Simulation summary

Q: What does LDA give for Li2SiO3 in Cmc21 (-2.4% biaxial strain in the (100) plane, other dimensions held)?
A: The mean electron mass is 0.58 m_e.

Q: What does WC give for SnSi3O8 in C2/m (+0.5% biaxial strain in the (100) plane)?
A: The mean electron mass is 0.37 m_e.

Task: estimate the PBEsol result for magnesium zinc oxide (Mg₃Zn₅O₈) in Cm, no. 8 (-1.5% uniaxial strain along [100]).
Answer: mean electron mass 0.22 m_e

Task: estimate the PBEsol result for Zn2SeTe in Pm (-1.5% biaxial strain in the (001) plane).
Answer: mean electron mass 0.09 m_e

Q: What does PBE give for M'-yttrium orthotantalate in P2/c, no. 13 (-0.75% biaxial strain in the (001) plane)?
A: The mean electron mass is 1.75 m_e.

Task: estimate the LDA result for alpha-germanium(II) sulfide (remark: doubtful).
Answer: mean electron mass 0.31 m_e

Task: estimate the PBE result for magnesium zinc selenide (MgZnSe₂) in P3m1, no. 156.
Answer: mean electron mass 0.13 m_e

Q: What does r2SCAN give for scandium lead niobium oxide (ScPb₂NbO₆) in Pmm2, no. 25 (+1.6% uniaxial strain along [010], other dimensions held) (remark: doubtful)?
A: The mean electron mass is 1.05 m_e.

Task: estimate the LAK result for InAlN2 in P3m1.
Answer: mean electron mass 0.19 m_e

Q: What does LAK give for bismuth tetrathiophosphate (BiPS₄) in Cmcm, no. 63?
A: The mean electron mass is 0.69 m_e.

Task: estimate the PBEsol result for rubidium copper titanium nitride (RbCuTiN₂) in P4̄m2, no. 115.
Answer: mean electron mass 0.43 m_e

Task: estimate the PBEsol result for Hg2 S3 Se1 Zn2 in P3m1, no. 156 (remark: doubtful: the gap is so narrow that the bands may be inverted).
Answer: mean electron mass 0.04 m_e

Q: What does PBEsol give for Mg6 S5 Se1 in P3m1, no. 156 (-1% biaxial strain in the (10-10) plane)?
A: The mean electron mass is 0.24 m_e.

Task: estimate the revPBE+D3(BJ) result for arsenious sulfide (As₂S₃) in C2/m, no. 12 (on the lattice of As2Se3).
Answer: mean electron mass 0.19 m_e

Task: estimate the PBEsol result for yttrium scandium aluminum nitride (YScAlN₃) in C2/m, no. 12 (at 3 GPa) (remark: doubtful: the gap is so narrow that the bands may be inverted).
Answer: mean electron mass 0.27 m_e

Q: What does optB88-vdW give for Cl8 I3 Sb1 in P1̄, no. 2 (+0.5% uniaxial strain along [100]) (remark: doubtful)?
A: The mean electron mass is 2.02 m_e.

Q: What does LDA (VWN) give for cubic CsSnBr3 in Pm-3m?
A: The mean electron mass is 0.10 m_e.

Task: estimate the r2SCAN result for rhombohedral perovskite BiAlO₃ (-2.25% biaxial strain in the (0001) plane).
Answer: mean electron mass 0.35 m_e

Q: What does r2SCAN give for C6 Si5 Sn1 in P3m1, no. 156?
A: The mean electron mass is 0.30 m_e.

Q: What does PBEsol give for a sheet of CdSn3O4 (+2% uniaxial strain in its plane, at right angles to a shortest lattice vector, other dimensions held) (remark: doubtful)?
A: The mean electron mass is 2.25 m_e.

In experiments on GaP0.25As0.75 (alloy, F-43m), the electron mass is 0.15 m_e (5.7e+18 carriers per cm³, 300 K, n-type, reflectivity and Faraday rotation).
Q: What does PBEsol give for Ga4As3P in Pmm2?
A: The mean electron mass is 0.05 m_e.

Q: What does RPBE give for rock-salt MgS in Fm-3m (+2.25% biaxial strain in the (111) plane)?
A: The mean electron mass is 0.35 m_e.

Q: What does r2SCAN give for Cd1 Ge1 Mg1 O6 Si1 in R3, no. 146?
A: The mean electron mass is 0.32 m_e.

Q: What does vdW-DF-cx give for yttrium lutetium oxide (YLuO₃) in R32, no. 155?
A: The mean electron mass is 0.43 m_e.

Q: What does PBE give for potassium lanthanum lutetium telluride (K₂LaLuTe₄) in C2/m, no. 12 (remark: doubtful)?
A: The mean electron mass is 0.50 m_e.

Q: What does PBEsol give for hafnium zirconium titanium oxide (Hf₂ZrTiO₈) in Pm, no. 6 (-3.6% uniaxial strain along [001], other dimensions held)?
A: The mean electron mass is 2.45 m_e.

Q: What does PBEsol give for hafnium germanate (HfGeO₄) in Cmmm, no. 65?
A: The mean electron mass is 0.34 m_e.

Q: What does PBE give for Ag6 Ge1 Mo1 S8 in Pm, no. 6?
A: The mean electron mass is 0.94 m_e.

Q: What does r2SCAN+rVV10 give for 2H-molybdenum(IV) telluride in P6₃/mmc, no. 194 (+1.2% uniaxial strain along [1-100]) (remark: doubtful)?
A: The mean electron mass is 0.52 m_e.

Q: What does PBEsol give for Hf3 N8 Si3 in Pm, no. 6?
A: The mean electron mass is 0.68 m_e.

Q: What does r2SCAN give for barium lead zirconium oxide (BaPbZr₂O₆) in Cm, no. 8?
A: The mean electron mass is 0.64 m_e.

Q: What does SCAN give for Mg4 O8 Si1 Sn1 in F4̄3m, no. 216?
A: The mean electron mass is 0.36 m_e.